First-principles data

When Pt4Mn3Fe (space group I4/mmm) (cell parameters taken from Ni4Mn3Fe) is calculated with r2SCAN (remark: doubtful: it relaxed to a cell whose proportions differ from the given one's by over 8%), the bulk modulus B is 412 GPa.

We ran PBEsol on La4AsS7 (space group P-4m2) and found that its bulk modulus B is 87 GPa.

We ran SevenNet-0 (machine-learned potential) on ordered ZnS0.75Te0.125Se0.125 (space group Pm) and found that its bulk modulus B is 61 GPa.

We ran r2SCAN on Ba2BiBr (space group R-3m) and found that its bulk modulus B is 21 GPa.